First-principles data

| crystal | symmetry | case | theory | remark | surface energy σ [J/m2] | experiment |
|---|---|---|---|---|---|---|
| epsilon-FeSi | - | (001)-oriented surface, 4.4 Å film | PBE | doubtful: it includes the strain energy of another functional's geometry | 2.40 | - |
| NiAs-type CrSb | - | (101̄0)-oriented surface, 10.3 Å film | PBEsol | - | 1.17 | - |
| SnGeO₄ | I4̄m2, No. 119 | (100)-oriented surface, 7.8 Å film | RPBE | doubtful: it includes the strain energy of another functional's geometry | 0.52 | - |
| C54 TiSi2 | Fddd | (001) surface, 8.6 Å film | PBE | - | 1.92 | - |
| NbNi₃ | Pmmn, No. 59 | (100)-oriented surface, 4.2 Å film | r²SCAN | - | 2.36 | - |
| Ga2AlAs3 | Imm2 | (010) surface, 18.1 Å film | PET-OMat-S (machine-learned potential) | - | 0.56 | - |
| Fe₂AsI | P6̄m2, No. 187 | (112̄0)-oriented surface, 3.7 Å film | PBEsol | - | 0.39 | - |
| hcp Ir | P63/mmc | (11-20) surface, 6.9 Å film | MEAM (force field) | - | 2.97 | - |
| monoclinic ZrO₂ | - | (010)-oriented surface, 5.2 Å film | r²SCAN | - | 2.55 | ZrO2 (monoclinic, P21/c): mean surface energy 1.9 J/m² (surface enthalpy, derived from experimental data) |
| LiAuCuIn | F4̄3m, No. 216 | (110)-oriented surface, 8.8 Å film | PBEsol | - | 0.90 | - |
| zinc-blende GaAs | F4̄3m, No. 216 | (110)-oriented surface, 12.2 Å film | SCAN | doubtful: it includes the strain energy of another functional's geometry | 0.72 | surface energy 0.73 J/m² (single crystal, (110) face, indentation bend fracture) |
| B33 ZrNi | Cmcm | (001) surface, 12.2 Å film | PBE | - | 1.86 | - |
| TiMoGe2 | P-6m2 | (010) surface, 6.1 Å film | PBE | - | 1.60 | - |
| Zr₂Ti₃N₅ | C2/m, No. 12 | (001)-oriented surface, 9.8 Å film | PET-MAD-S 1.6 (machine-learned potential) | - | 2.01 | - |
| BaSrZn₂O₂S₂ | Amm2, No. 38 | (010)-oriented surface, 5.8 Å film | r²SCAN | - | 0.82 | - |
| Ruddlesden-Popper Ba₂SnO₄ | - | (001)-oriented surface, 19.9 Å film | r²SCAN+D3(BJ) | doubtful: it includes the strain energy of another functional's geometry | 0.69 | - |
| PtIr | R3̄m, No. 166 | (112̄0)-oriented surface, 6.9 Å film | PET-OMAD-S (machine-learned potential) | - | 2.60 | - |
| PdNiGe₂ | Pmn2₁, No. 31 | (100)-oriented surface, 8.8 Å film | PBEsol | - | 1.51 | - |
| IrNi₃ | R3̄m, No. 166 | (112̄0)-oriented surface, 7.8 Å film | PET-OMat-S (machine-learned potential) | - | 2.37 | - |
| Ga3As2Sb | C2 | (100) surface, 18.5 Å film | PW91 | doubtful: it includes the strain energy of another functional's geometry | 0.50 | - |
| Si₂CGe | P3m1, No. 156 | (112̄0)-oriented surface, 5.1 Å film | PET-OMat-S (machine-learned potential) | - | 0.56 | - |
| BaFe₂S₄ | I4/m, No. 87 | (100)-oriented surface, 3.6 Å film | PET-OMat-S (machine-learned potential) | - | 0.24 | - |
| CuPt-ordered AlGaAs₂ | - | (112̄0)-oriented surface, 10.0 Å film | r²SCAN | doubtful: it includes the strain energy of another functional's geometry | 0.80 | - |
| HfWN₂ | P6̄m2, No. 187 | (112̄0)-oriented surface, 5.8 Å film | PBEsol | - | 2.71 | - |
| Ga₃Al₂AsSb₄ | Imm2, No. 44 | (100)-oriented surface, 4.3 Å film | PET-OMAD-S (machine-learned potential) | - | 0.51 | - |
| ReSTe | F4̄3m, No. 216 | (001)-oriented surface, 10.0 Å film | PBEsol | - | 0.65 | - |
| Sc₂OSSe | P6₃mc, No. 186 | (112̄0)-oriented surface, 7.1 Å film | LDA | doubtful: it includes the strain energy of another functional's geometry | 0.80 | - |
| Hf₂PtNiSn₂ | R3m, No. 160 | (112̄0)-oriented surface, 4.4 Å film | PET-OMat-S (machine-learned potential) | - | 1.57 | - |
| θ-Al₂O₃ | C2/m, No. 12 | (110)-oriented surface, 8.5 Å film | PET-MAD-S 1.6 (machine-learned potential) | - | 2.15 | Al2O3 (phase not stated): mean surface energy 0.905 J/m² (polycrystal) |
| Mg₃Au | P6₃/mmc, No. 194 | (0001)-oriented surface, 17.0 Å film | PBEsol | - | 0.98 | - |
| L12 Fe₃Pd | - | (111)-oriented surface, 6.5 Å film | PBEsol | doubtful: it includes the strain energy of another functional's geometry | 2.16 | - |
| YInN₂ | P4/nmm, No. 129 | (100)-oriented surface, 3.4 Å film | PBEsol | doubtful: it includes the strain energy of another functional's geometry | 1.55 | - |